Calculated properties

r2SCAN gives Mn3CH in No. 5 a ΔEf of -0.04 eV atom⁻¹.
r2SCAN+U+rVV10 gives FeSnSe2O6 in No. 2 a ΔEf of -1.27 eV atom⁻¹.
r2SCAN gives K2ZnSn in No. 63 a ΔEf of -0.25 eV atom⁻¹.
r2SCAN+U+rVV10 gives Mn2WO7 in No. 2 a ΔEf of -1.93 eV atom⁻¹.